Computed values

With r2SCAN meta-GGA, we obtain for Li5 Ni3 O8 (space group P2/m) (remark: the magnetic order is undecided) a largest atomic moment of 1.45 μB, a magnetisation of 0.09 T, a size of the spin polarisation at Fermi level of 11 % and a lead of parallel spins over the best other order of 0.0 meV per magnetic atom. Calculations on Cl2 Ge1 Pr2 (space group P-3m1) with DFT (PBE) yield a density of 4.39 g/cm³ and an energy above competing phases of -37 meV/atom. With HSE06 hybrid DFT, we obtain for MgAl3TiN5 (space group R3m) an energy of formation of -1.43 eV per atom. With HSE06 hybrid DFT, we obtain for Ba2 Sr1 Te4 (space group C2/m) a calculated least direct gap of 1.58 eV. Calculations on Ca2 Hf3 O8 (space group Pm) with r2SCAN meta-GGA yield a calculated band gap of 4.70 eV. Calculations on Al4 Ce1 Ir4 (space group P4/nmm) with r2SCAN meta-GGA (remark: the magnetic order is undecided) yield a net moment of 0.09 μB per atom. With DFT (PBE), we obtain for KMnO4 (space group I41/a) a density of 2.54 g/cm³, an energy above competing phases of -94 meV/atom and a cohesive energy of 4.43 eV/atom. In the lab, KMnO4 (Pnma) shows a cohesive energy of 2203.8 kJ/mol (enthalpy of atomisation at 298.15 K). In the lab, KMnO4 (orthorhombic, Pnma) shows a density of 2.7 g/cm³ (298 K). With r2SCAN+U, we obtain for Co1 Ni2 O4 (space group Pmma) an energy of formation of -1.08 eV per atom. With DFT (PBE), we obtain for Cl4 Lu1 Na1 (space group P2/c) a calculated band gap of 5.11 eV. Calculations on Gd1 Na2 O4 Tl1 (space group Fmmm) with r2SCAN meta-GGA yield a density of 7.11 g/cm³, an energy above competing phases of 28 meV/atom and a cohesive energy of 4.51 eV/atom. With r2SCAN meta-GGA, we obtain for Cr1 O2 Rb1 (space group R-3m) a density of 5.42 g/cm³ and a cohesive energy of 4.50 eV/atom. Calculations on ordered W0.5Mo0.5F3 (space group P4/mmm) (transition: Néel) with r2SCAN+U fit to orders yield a mean-field Néel temperature by the fit to orders of 410 K, a Curie-Weiss temperature by the fit to orders of -410 K, a magnon bandwidth by the fit to orders of 74 meV and a magnon speed by the fit to orders of 25.6 km/s.